Computed values

YSF(10-10) on SiSe2(010) by r²SCAN+rVV10 => interface separation energy 0.22 J m-2, minimum atom–atom distance between film and substrate 2.81 Å, dipole potential step across the interface 0.15 eV
the interface of HfSi2(010) on Si(001) by HSE06 (remark: an idealized interface; the same calculation in r2SCAN failed its lab check) => n-type Schottky barrier height 0.28 eV, Schottky barrier height for holes 0.88 eV
a-AlO1.29N0.14–1L-MoTe2 interface by r²SCAN with hybrid band edges (remark: a learned potential made the glass; this method failed its lab check) => conduction band step from the semiconductor to the insulator 1.384 eV, valence band step from the insulator to the semiconductor 3.723 eV
ferroelectric orthorhombic HfO2(100) on CaMnO3(010) by r²SCAN+rVV10 => interface separation energy 2.70 J m-2, minimum atom–atom distance between film and substrate 1.87 Å, dipole potential step across the interface -1.04 eV